First-principles data

- surface reaction CH₄_ad → CH₃_ad + H_ad on Si-terminated NbSi₂(10-12) in the presence of 3.9 coadsorbed Cl per nm², surface cell area 1.53 nm²: harmonic transition-state theory on optB88-vdW//rev-vdW-DF2 (remark: the same calculation in rev-vdW-DF2 missed its lab check on clean surfaces' barriers) log10 of the forward rate constant in s⁻¹ (200 °C) -4.3, log10 of the forward rate constant in s⁻¹ (300 °C) -1.9, log10 of the forward rate constant in s⁻¹ (400 °C) -0.1, log10 of the backward rate constant in s⁻¹ (300 °C, per site at unit coverages) -1.3, log10 of the reaction probability per collision from the gas (300 °C, if the layer doesn't block it) -12.8
- surface step AlH(CH₃)₂(ads) → AlH(CH₃)(ads) + CH₃(ads) on Al/Co-terminated CoAl(110) with a preadsorbed Cl coverage of 6.6 nm⁻², surface cell area 0.91 nm²: harmonic transition-state theory on RPBE//rev-vdW-DF2 (remark: the barrier may be too high, as the path starts above the reactants' lowest state; further bonds break past the saddle) log10 of the forward rate constant in s⁻¹ (200 °C) 6.0, log10 of the forward rate constant in s⁻¹ (300 °C) 7.0, log10 of the forward rate constant in s⁻¹ (400 °C) 7.7, log10 of the reaction probability per collision from the gas (300 °C, if the layer doesn't block it) -4.1
- reaction Ir(cyclo[C(CHCH3)CHCHCHCH])(cod)* → Ir(cod)* + cyclo[C(CHCH3)CHCHCHCH]* on Al/Ir-terminated IrAl(110), cod: 1,5-cyclooctadiene: harmonic transition-state theory on RPBE//rev-vdW-DF2 (remark: an adsorbate's ring lies on the surface, and has nearly left its metal) log10 of the forward rate constant in s⁻¹ (200 °C) 12.9, log10 of the forward rate constant in s⁻¹ (300 °C) 13.0, log10 of the forward rate constant in s⁻¹ (400 °C) 13.1
- reaction Mo(CH2CHCH2)Cp(CO)2* → Mo(CH2CHCH2)Cp(CO)* + CO* on Mo(110) precovered with 9.1 NH per nm², surface cell area 1.75 nm²: harmonic transition-state theory on RPBE//rev-vdW-DF2 (remark: the layer has a lower arrangement that the search missed; may be too fast, as any rise to the separated fragments isn't counted; the reactant is unbound in this method, so this means little) log10 of the forward rate constant in s⁻¹ (200 °C) 3.3, log10 of the forward rate constant in s⁻¹ (300 °C) 5.1, log10 of the forward rate constant in s⁻¹ (400 °C) 6.4
- the reaction AlH(CH3)2* → AlH(CH3)* + CH3* on Al-terminated γ-TiAl(110) precovered with 8.8 Cl per nm², 1.37 nm² cell: harmonic transition-state theory on RPBE//rev-vdW-DF2 (remark: the surface itself rearranges; the layer rearranges into a lower form than its reference; it may split as it lands; the layer has a lower arrangement that the search missed; counts from the reactant's rearranged layer; the top may be too high, as its layer is in a higher form than the reactant's; the search may have missed a lower arrangement of the layer; may include a further rebuilding of the surface; the layer is metastable) log10 of the forward rate constant in s⁻¹ (200 °C) -2.0, log10 of the forward rate constant in s⁻¹ (300 °C) 0.3, log10 of the forward rate constant in s⁻¹ (400 °C) 1.9
- adsorbed Si₃H₈ splitting into adsorbed SiH₃SiH₂ and adsorbed SiH₃ on the Si-terminated (111) facet of NiSi₂, precovered with 7.8 CO nm⁻², surface cell area 1.15 nm²: harmonic transition-state theory on rev-vdW-DF2 (remark: this method missed its lab check on clean surfaces' barriers; the surface itself rearranges; the layer rearranges into a lower form than its reference; an adsorbed state may be short-lived; the layer has a lower arrangement that the search missed; counts from the reactant's rearranged layer; the top may be too high, as its layer is in a higher form than the reactant's; the layer is metastable; only an estimate, as no saddle converged) log10 of the forward rate constant in s⁻¹ (200 °C) -4.2, log10 of the forward rate constant in s⁻¹ (300 °C) -1.5, log10 of the forward rate constant in s⁻¹ (400 °C) 0.5
- elementary step CF₂CCHC(CF₂)OH* → CF₂CCHC(CF₂)O* + H* on the Al/Cu-terminated θ-CuAl₂(101) surface: harmonic transition-state theory on RPBE//rev-vdW-DF2 log10 of the forward rate constant in s⁻¹ (200 °C) 8.0, log10 of the forward rate constant in s⁻¹ (300 °C) 8.9, log10 of the forward rate constant in s⁻¹ (400 °C) 9.5, log10 of the backward rate constant in s⁻¹ (300 °C, per site at unit coverages) 1.2, log10 of the reaction probability per collision from the gas (300 °C) -2.9
- the reaction CoCp(CO)2* → Co(CO)2* + (Cp)* on Si-terminated CoSi2(111) precovered with 8.1 Cl per nm², 1.49 nm² cell: harmonic transition-state theory on r2SCAN+rVV10//rev-vdW-DF2 (remark: the same calculation in rev-vdW-DF2 missed its lab check on clean surfaces' barriers; the surface itself rearranges; a lower path may have been missed; only an estimate, as no saddle converged; may be too fast, as any rise to the separated fragments isn't counted; DFT didn't follow the whole path) log10 of the forward rate constant in s⁻¹ (200 °C) -8.3, log10 of the forward rate constant in s⁻¹ (300 °C) -4.5, log10 of the forward rate constant in s⁻¹ (400 °C) -1.8, log10 of the reaction probability per collision from the gas (300 °C, if the layer doesn't block it) -16.9
- the reaction Rh(C2H4)2(acac)* → Rh(C2H4)2* + acac* on Rh(211) precovered with 11.2 H per nm², 1.78 nm² cell, acac: acetylacetonate: harmonic transition-state theory on optB88-vdW//rev-vdW-DF2 (remark: the same calculation in rev-vdW-DF2 missed its lab check on clean surfaces' barriers; may be too fast, as any rise to the separated fragments isn't counted) log10 of the forward rate constant in s⁻¹ (200 °C) 9.3, log10 of the forward rate constant in s⁻¹ (300 °C) 10.2, log10 of the forward rate constant in s⁻¹ (400 °C) 10.8, log10 of the reaction probability per collision from the gas (300 °C, if the layer doesn't block it) 0.0
- dissociation of adsorbed RhF₆ into adsorbed RhF₅ and F on Al/Rh-terminated RhAl(110) at a preadsorbed Rh coverage of 15.8 nm⁻², surface cell area 1.01 nm²: harmonic transition-state theory on optB88-vdW//rev-vdW-DF2 (remark: the same calculation in rev-vdW-DF2 missed its lab check on clean surfaces' barriers; the surface itself rearranges; the program warned about an electronic state; may be too fast, as any rise to the separated fragments isn't counted) log10 of the forward rate constant in s⁻¹ (200 °C) 9.7, log10 of the forward rate constant in s⁻¹ (300 °C) 10.2, log10 of the forward rate constant in s⁻¹ (400 °C) 10.6
- decomposition of CH₂N* to HCN* + H* on Ru/Si-terminated RuSi(110) in the CsCl structure type, preloaded with 14.4 Si/nm², surface cell area 0.97 nm²: harmonic transition-state theory on rev-vdW-DF2 (remark: this method missed its lab check on clean surfaces' barriers) log10 of the forward rate constant in s⁻¹ (200 °C) -5.4, log10 of the forward rate constant in s⁻¹ (300 °C) -2.1, log10 of the forward rate constant in s⁻¹ (400 °C) 0.2
- reaction TiCpCl3* → TiCpCl2* + Cl* on Si-terminated C54-TiSi2(111) precovered with 3.3 (Cp) per nm², surface cell area 1.82 nm²: harmonic transition-state theory on optB88-vdW//rev-vdW-DF2 (remark: the same calculation in rev-vdW-DF2 missed its lab check on clean surfaces' barriers; only an estimate, as no saddle converged; may be too fast, as any rise to the separated fragments isn't counted) log10 of the forward rate constant in s⁻¹ (200 °C) 1.3, log10 of the forward rate constant in s⁻¹ (300 °C) 3.4, log10 of the forward rate constant in s⁻¹ (400 °C) 4.8, log10 of the reaction probability per collision from the gas (300 °C, if the layer doesn't block it) -6.8
- reaction of adsorbed cyclo[C(O)CH₂CH₂CCHCH₂CH₂CH] with adsorbed O to adsorbed cyclo[C(O)CCH₂CH₂CHCCH₂CH₂] and OH on Pt(111): harmonic transition-state theory on RPBE//rev-vdW-DF2 log10 of the forward rate constant in s⁻¹ (200 °C, per site at unit coverages) 3.1, log10 of the forward rate constant in s⁻¹ (300 °C, per site at unit coverages) 4.9, log10 of the forward rate constant in s⁻¹ (400 °C, per site at unit coverages) 6.1, log10 of the backward rate constant in s⁻¹ (300 °C, per site at unit coverages) 4.4
- decomposition of chemisorbed or physisorbed AlHF₂ to surface-bound AlF₂ and H on Al/Ru-terminated RuAl(110): harmonic transition-state theory on optB88-vdW//rev-vdW-DF2 (remark: the same calculation in rev-vdW-DF2 missed its lab check on barriers) log10 of the forward rate constant in s⁻¹ (200 °C) 11.4, log10 of the forward rate constant in s⁻¹ (300 °C) 11.8, log10 of the forward rate constant in s⁻¹ (400 °C) 12.1, log10 of the reaction probability per collision from the gas (300 °C) 0.0
- the reaction CH2* → CH* + H* on Al-terminated D023-ZrAl3(110): harmonic transition-state theory on rev-vdW-DF2 (remark: this method missed its lab check on barriers) log10 of the forward rate constant in s⁻¹ (200 °C) 2.0, log10 of the forward rate constant in s⁻¹ (300 °C) 4.0, log10 of the forward rate constant in s⁻¹ (400 °C) 5.3, log10 of the backward rate constant in s⁻¹ (300 °C, per site at unit coverages) 6.1
- reaction HiPr-amd* → iPr-amd* + H* on Ni/Si-terminated NiSi(010) (axes b < a < c), HiPr-amd: N,N'-diisopropylacetamidine, iPr-amd: N,N'-diisopropylacetamidinate: harmonic transition-state theory on r2SCAN+rVV10//rev-vdW-DF2 (remark: the same calculation in rev-vdW-DF2 missed its lab check on barriers) log10 of the forward rate constant in s⁻¹ (200 °C) 3.0, log10 of the forward rate constant in s⁻¹ (300 °C) 4.8, log10 of the forward rate constant in s⁻¹ (400 °C) 6.0, log10 of the backward rate constant in s⁻¹ (300 °C, per site at unit coverages) -0.8, log10 of the reaction probability per collision from the gas (300 °C) 0.0